[PBE] tetragonal IrCoSi4 [P4/mmm]: density = 7.100 g/cm³, mean distance to the nearest neighbour = 2.352 Å, lattice constant a = 3.843 Å, lattice constant c = 5.756 Å, mean distance from the Ir site to its 8 nearest neighbours = 2.479 Å